Calculated properties

According to GGA-PBEsol, Pd3NiGe4 (Pm) has a DOS near E_F (about ±0.4 eV) of 0.298 states/eV per atom.